Computed values

Interstitial O in InGaZnO$_{4}$ [P2/m] (with its cations ordered, net spin 1 μB at charge +1 and 0 μB at charge 0) was studied in DFT-r2SCAN (remark: one charge would lose its carrier to a band), where its mass-weighted structural difference ΔQ = (Σ m$_{i}$ ΔR_i²)^½ between charge states +1 and 0 equals 2.64 amu^½ Å and its maximum atomic displacement between charge states +1 and 0 equals 0.12 angstrom.